Calculated properties

[RPBE//rev-vdW-DF2] Ru(C6H6)(chd) adsorbed on Ru(0001) precovered with 7.5 NH per nm², 1.59 nm² cell, chd: 1,3-cyclohexadiene (remark: the same calculation in rev-vdW-DF2 missed its lab check on clean surfaces): binding energy to the surface (negative if bound) = 0.32 eV
[rev-vdW-DF2//r2SCAN+rVV10] CrO2Cl2 adsorbed on α-cristobalite SiO2(101) with 4.9 single silanols per nm², coverage 0.61 per nm², intact (remark: the same calculation in r2SCAN+rVV10 missed its lab check): ΔE_ads (negative means binding) = -0.38 eV
[r2SCAN+rVV10] SiBr4 adsorbed on amorphous HfO2 with 6.7 OH per nm², coverage 0.84 per nm², intact (remark: not checked against measurements; one small patch, and a learned potential made the glass; at best metastable, as a reacted form is lower in r2SCAN+rVV10): ΔE_ads (negative means binding) = -1.60 eV
[HSE06-D3//r2SCAN+rVV10] BuSH adsorbed on bare anatase TiO2(101), intact molecule, surface coverage 0.86 nm^-2 (remark: not checked against measurements): ΔE_ads (negative means binding) = -1.32 eV
[RPBE//rev-vdW-DF2] MoCl₃/MoSi₂(110) (tetragonal phase, Mo/Si-terminated) (remark: the same calculation in rev-vdW-DF2 missed its lab check): binding energy to the surface (negative if bound) = -3.10 eV, formation energy relative to Mo(s), HCl(g) and H₂(g) = -2.52 eV
[r2SCAN+rVV10] Ta(NMe2)5 adsorbed on Si(100)-(2×1), with one F on each dimer atom, intact molecule, surface coverage 0.85 nm^-2 (remark: not checked against measurements; at best metastable, as a reacted form is lower in r2SCAN+rVV10): ΔE_ads (negative means binding) = -0.99 eV
[optB88-vdW//rev-vdW-DF2] Si2H6 adsorbed on Mo(110) precovered with 8.0 O per nm², 1.12 nm² cell (remark: the same calculation in rev-vdW-DF2 missed its lab check on clean surfaces; the layer rearranges into a higher form than its reference, and a lower one may exist; an adsorbate has partly split; an adsorbed state may be short-lived; it may split as it lands): binding energy to the surface (negative if bound) = -1.91 eV
[r2SCAN+rVV10//rev-vdW-DF2] C2H4 adsorbed on Ir(111) precovered with 3.9 C per nm², 1.03 nm² cell (remark: the same calculation in rev-vdW-DF2 missed its lab check on clean surfaces; the search may have missed a lower arrangement of the layer): binding energy to the surface (negative if bound) = -1.34 eV, change in adsorption energy relative to the clean surface (positive = weaker binding) = 0.26 eV
[ωB97M-V//r2SCAN+rVV10] thiophene adsorbed on amorphous Al2O3 with 7.2 OH per nm², coverage 0.90 per nm², intact (remark: not checked against measurements; one small patch, and a learned potential made the glass; the surface is metastable, as it has a lower form; a bond of the surface opens): ΔE_ads (negative means binding) = -0.77 eV
[r2SCAN+rVV10] WF₆ on mixed F/NH-terminated β-Si₃N₄(0001), 6.0 F and 6.0 NH per nm², intact molecule, surface coverage 0.67 nm^-2 (remark: not checked against measurements): ΔE_ads (negative means binding) = -0.38 eV
[r2SCAN+rVV10//rev-vdW-DF2] CH3CH2CH3 adsorbed on Si-terminated CoSi2(111) (remark: the same calculation in rev-vdW-DF2 missed its lab check): binding energy to the surface (negative if bound) = -0.30 eV, formation energy with CH₄(g) and H₂(g) as reference states = 1.21 eV